Computed values

Fe10Ge2Lu (space group Immm, orthorhombic); r2SCAN meta-GGA; max. atomic moment 2.91 μB; volume magnetization μ_0M 1.70 T; absolute value of the spin polarization at E_F 39 %; energy of the lowest non-ferromagnetic order relative to the ferromagnetic state 176 meV per magnetic atom
BiFe2SbO6 (space group Cmc21); r2SCAN+U; calculated bandgap 1.98 eV
AlGeSe (space group R-3m); r2SCAN+rVV10; Young's modulus of elasticity 56 GPa
Co2Sb2O5 (space group Pbam); r2SCAN+U+rVV10; E_f -1.26 eV atom⁻¹
NiYZn4 (space group Cccm, orthorhombic); a learned potential, Reuss's bound at 300 K, on a structure that the potential relaxed and DFT didn't; K_R (300 K, MLIP) 89.9 GPa
Dy3O3Sb (space group C2/m, monoclinic); r2SCANh (remark: 4f levels left out); calculated smallest valence-to-conduction band separation at the same k-point 1.62 eV
O5W3 (space group C2/m, monoclinic); r2SCAN meta-GGA; net spin moment 0.00 Bohr magnetons per atom
MnO4Ru (space group I41md, tetragonal); r2SCAN meta-GGA; bulk modulus B_0 252 GPa